According to optB88-vdW//rev-vdW-DF2, CH3CH2I* → CH3CHI* + H* on Ir(111) precovered with 11.6 F/nm² (cell cross-section 1.03 nm^2) (remark: the same calculation in rev-vdW-DF2 missed its lab check on clean surfaces' barriers; any barrier to entering the layer is left out) has a saddle-point energy with respect to the gaseous reactant of -1.61 eV.
According to RPBE//rev-vdW-DF2, CH3CH2I* → CH3CHI* + H* on Ru(0001) precovered with 5.9 Cl/nm² (cell cross-section 1.02 nm^2) (remark: the barrier may be too high, as the path starts above the reactants' lowest state; any barrier to entering the layer is left out) has a saddle-point energy with respect to the gaseous reactant of 1.33 eV.
According to RPBE//rev-vdW-DF2, *N2H4 → *NH2NH + *H on CH2CHCHCH2*-precovered Mo(110), 1.8 CH2CHCHCH2* nm⁻² (cell cross-section 1.12 nm^2) (remark: the layer has a lower arrangement that the search missed; any barrier to entering the layer is left out) has a saddle-point energy with respect to the gaseous reactant of 0.06 eV.
At the r²SCAN+rVV10//rev-vdW-DF2 level, the reaction Rh(C2H4)2(Cp)* → Rh(C2H4)(Cp)* + C2H4* on Rh(100) (remark: the same calculation in rev-vdW-DF2 missed its lab check; an earlier saddle may be higher) shows a saddle-point energy with respect to the gaseous reactant of -4.06 eV.